We ran ωB97X-D3(BJ) on the reactant complex of the gas-phase insertion SiH2Cl2 + GeH2 → GeH2ClSiH2Cl (singlet) and found that its entropy at 298 K and 1 bar relative to the separated reactants is -135.4 J/(mol K) and its total Hirshfeld charge on the first reactant's atoms is 0.12 e. We ran ωB97X-D3(BJ) on the product complex (PC) for the ligand exchange WH3Br2(g) + SiH4(g) → WH4Br(g) + SiH3Br(g) (spin multiplicity 2) and found that its entropy at 298 K and 1 bar relative to the separated reactants is -156.0 J/(mol K), its W-Si distance (additional bond between the two reactants) is 2.48 Å, its W-Si Mayer bond order (additional bond between the two reactants) is 0.64, its W-H distance (additional bond between the two reactants) is 1.85 Å, its W-H Mayer bond order (additional bond between the two reactants) is 0.40 and its total Hirshfeld charge on the first reactant's atoms is -0.11 e. We ran ωB97X-D3(BJ) on the reactant complex of the gas-phase protolysis Ga(C2H5)2F + HF → Ga(C2H5)F2 + C2H6 (singlet) and found that its entropy at 298 K and 1 bar relative to the separated reactants is -136.2 J/(mol K), its F-H distance (additional bond between the two reactants) is 1.50 Å, its F-H Mayer bond order (additional bond between the two reactants) is 0.17 and its total Hirshfeld charge on the first reactant's atoms is -0.01 e. We ran ωB97X-D3(BJ) on the reactant-complex minimum on the gas-phase potential energy surface for the oxidative addition RuH2(PF3)3 + HI → RuH3I(PF3)3 (S = 0) and found that its entropy at 298 K and 1 bar relative to the separated reactants is -148.3 J/(mol K) and its total Hirshfeld charge on the first reactant's atoms is -0.21 e. We ran ωB97X-D3(BJ) on the Ta(CH3)(OH)2Cl2···H2O precursor complex on the gas-phase protolysis pathway to Ta(OH)3Cl2 + CH4 (S = 0) and found that its entropy at 298 K and 1 bar relative to the separated reactants is -136.5 J/(mol K) and its total Hirshfeld charge on the first reactant's atoms is -0.20 e. We ran ωB97X-D3(BJ) on the product complex of the gas-phase protolysis Rh(CH3O)2F4 + CH3OH → Rh(CH3O)3F3 + HF (quartet) and found that its entropy at 298 K and 1 bar relative to the separated reactants is -159.1 J/(mol K), its F-H distance (additional bond between the two reactants) is 1.47 Å, its F-H Mayer bond order (additional bond between the two reactants) is 0.16, its total Hirshfeld charge on the first reactant's atoms is -0.26 e and its net spin population on the first reactant's atoms is 2.19. We ran ωB97X-D3(BJ) on the product complex (PC) for the ligand exchange MoO2Br2(g) + Ga(CH3)3(g) → MoO2(CH3)Br(g) + Ga(CH3)2Br(g) (S = 0) and found that its entropy at 298 K and 1 bar relative to the separated reactants is -175.4 J/(mol K), its O-Ga distance (additional bond between the two reactants) is 2.04 Å, its O-Ga Mayer bond order (additional bond between the two reactants) is 0.38 and its total Hirshfeld charge on the first reactant's atoms is -0.10 e. When the reactant complex (RC) for the insertion reaction InF3 + SiHCl → In(SiHClF)F2 in the gas phase (S = 0) is calculated with ωB97X-D3(BJ), the entropy at 298 K and 1 bar relative to the separated reactants is -151.3 J/(mol K), the In-Cl distance (additional bond between the two reactants) is 2.39 Å, the In-Cl Mayer bond order (additional bond between the two reactants) is 0.65 and the total Hirshfeld charge on the first reactant's atoms is -0.03 e.